Calculated properties

amorphous W4N with one W atom replaced by V, average over sites
functional: PBEsol on r²SCAN geometries
remark: not checked against measurements; a learned potential made the glass; sites were chosen for an easy hop of the host's atom
E_m into a neighbouring V_W: 0.55 eV